[HISS] N in place of O with additional H near the interface of amorphous SiO2 atop amorphous InGaZnO4 in model 2, 6.4 Å into the a-InGaZnO4 from interface 1 (remark: one site in one model; shallow levels aren't counted; includes a wider rearrangement of the stack; a more oxidized form may be more stable; its depth differs with its charge): stable charge with the Fermi level at the VBM of amorphous InGaZnO4 = 6 e, stable charge with the Fermi level at the CBM of amorphous InGaZnO4 = 0.00 e